Computed values

Pb6S5Se (space group P-3m1) by DFT-PBE => lattice constant a 4.269 Å, lattice constant c 20.92 Å, density 7.453 g/cm³, mean distance to the nearest neighbour 3.012 Å, shortest distance between two atoms 3.004 Å
InGaS3 (space group C2/m) by DFT-r2SCAN (remark: doubtful) => hole mass (harmonic mean over directions) 1.021 m_e
Ge7Si5 (space group #146) by DFT-PBEsol => formation energy 0.02 eV/atom
GaAlP2 (space group P-4m2), Ge substituting for Ga, 1 in 8 by r²SCAN+D3(BJ)-ATM (remark: doubtful) => substitution energy 1.95 eV
(010)-oriented Sc2TiSiO7 surface (space group #8), 8.7 Å film by DFT-PBE => ionization potential 6.36 eV
(010)-oriented ordered Sn0.5Ge0.5O2 surface (space group #65), 6.6 Å film by LAK => ionization potential 8.09 eV
antifluorite Rb2S (space group Fm-3m), (111) surface, 18.1 Å film by PET-OMat-S (machine-learned potential) => surface energy 0.14 J/m2
AlB2-type MnB2 (space group P6/mmm), C substituting for B, 1 in 16 by DFT-PBE => lattice constant a 2.972 Å, lattice constant c 3.011 Å, mean distance from the doped site to its 3 nearest neighbours 1.641 Å, change in volume per atom 0.166 %
(111)-oriented Cu3Ni surface (space group #221), 8.2 Å film by DFT-PBE => surface energy 1.85 J/m2
Mg2SnGeO4 (space group #6) by DFT-PBE => formation energy -1.78 eV/atom
La2TaNbO8 (space group P2) by DFT-PBEsol (remark: doubtful) => electron effective mass 2.31 m_e
MgCd4Zn3O8 (space group Pm), Ga substituting for Cd (site 2 of 4), 12.5% Ga by DFT-r2SCAN => lattice constant a 8.022 Å, lattice constant b 3.400 Å, lattice constant c 8.090 Å, mean distance from the doped site to its 4 nearest neighbours 1.889 Å, change in volume per atom -1.740 %
(110)-oriented TiNbSi4 surface (space group #22), 4.2 Å film by DFT-PBE => surface energy 1.91 J/m2
ordered MoS1.5Se0.5, ultrathin sheet by DFT-HSE06 (remark: doubtful) => electron affinity 3.92 eV
Sr2PtAgAs2 (space group #187), neutral Ag-on-As antisite defect (next to 3 Ag), 24-atom cell, from the pure elements by SevenNet-0 (machine-learned potential) => formation energy 1.69 eV
zinc-blende ZnS (space group F-43m), neutral H interstitial, 32-atom cell, from the pure elements by DFT (LDA) => formation energy 2.34 eV